- alpha-antimony telluride, sulfur on the tellurium site, Wyckoff 6c, CN = 3 (Sb), d$_{avg}$ = 3.00 Å: HSE06 hybrid DFT (remark: this method missed its lab check) only stable charge state q 0.00 e
- Cl-for-Si substitution at the fluorite CoSi$_2$ Σ3 (112)[1$\bar{1}$0] STGB, solute coverage of one atom per 1.04 nm²: RPBE (remark: not checked against measurements) min E$_{seg}$ vs. substitutional solute in bulk CoSi$_2$ (E$_{seg}$ < 0: segregation favored) -1.09 eV